Simulation summary

monoclinic Be2Zn2Te3Se (C2, #5) was studied in SCAN (remark: doubtful: it includes the strain energy of another functional's geometry), where its enthalpy of mixing ΔH_mix from the I-42d end members BeZnTe2 and BeZnSe2 equals 16.18 meV per atom.